First-principles data

rhombohedral lead zirconium tin oxide Pb2ZrSnO6 (space group R3m) by LDA → electron effective mass m* 0.34 m₀
2H-silicon carbide (space group P6_3mc), sheared by +2.25% between the [1-100] and [0001] axes by BLYP → electron effective mass m* 0.39 m₀; vs experiment: unstrained SiC (phase not stated): electron mass = 0.6 m_e (mean value)